Calculated properties

crystal	system	functional	remark	result
Si/Ti-terminated C54-TiSi$_2$(131) with one Si atom 0.5 Å below the surface replaced by Mo	a < b < c setting	BEEF-vdW on rescaled rev-vdW-DF2 geometries	the same calculation in rev-vdW-DF2 missed its lab check on pure metals	substitutional formation energy E$_{form}$ (Mo supplied by solid molybdenum, Si removed to solid silicon) 0.75 eV; segregation energy E$_{seg}$ with respect to the same type of site at a depth of 4.6 Å (negative if this site is favoured) -0.94 eV
one Ag atom filling a single Si vacancy 0.7 Å beneath the Si/Ti-terminated (210) facet of TiSi	lattice parameters b < c < a	rev-vdW-DF2	this method missed its lab check on pure metals	substitutional formation energy E$_{form}$ (Ag supplied by solid silver, Si removed to solid silicon) 2.34 eV; segregation energy E$_{seg}$ with respect to the same type of site at a depth of 5.0 Å (negative if this site is favoured) -0.10 eV
Rh in place of one Ti atom 3.8 Å below the Si/Ti-terminated Ti5Si3(0001) surface	-	RPBE on rescaled rev-vdW-DF2 geometries	the same calculation in rev-vdW-DF2 missed its lab check on pure metals	substitutional formation energy E$_{form}$ (Rh supplied by solid rhodium, Ti removed to solid titanium) -0.23 eV
I in place of one Si atom 2.7 Å below the Si-terminated hexagonal MoSi2(10-11) surface	-	r2SCAN+rVV10 on rescaled rev-vdW-DF2 geometries	the same calculation in rev-vdW-DF2 missed its lab check on pure metals; metastable, as a structure with a displaced host atom lies over 1 eV lower	substitutional formation energy E$_f$ (μ_I from gaseous HI minus 1/2 H$_2$, μ_Si from bulk solid Si) 4.17 eV; segregation energy E$_{seg}$ with respect to the same type of site at a depth of 4.5 Å (negative if this site is favoured) -0.59 eV
one platinum atom replacing a host atom 2.0 Å beneath the (111) face of ferromagnetic nickel	-	r2SCAN+rVV10 on rescaled rev-vdW-DF2 geometries	the same calculation in rev-vdW-DF2 missed its lab check on pure metals	substitution energy of Pt for Ni relative to solid Pt and ferromagnetic bulk Ni -0.06 eV; segregation energy E$_{seg}$ with respect to the same type of site at a depth of 4.0 Å (negative if this site is favoured) 0.15 eV
single H-for-Ru substitution 2.1 Å under the mixed Al–Ru termination of RuAl(110)	H displaced to one side of the vacant site, energy includes forming the vacancy	RPBE on rescaled rev-vdW-DF2 geometries	the same calculation in rev-vdW-DF2 missed its lab check on pure metals	substitution energy of H for Ru, H from gaseous ½ H$_2$, Ru returned to solid Ru 1.17 eV; segregation energy E$_{seg}$ with respect to the same type of site at a depth of 4.2 Å (negative if this site is favoured) -0.45 eV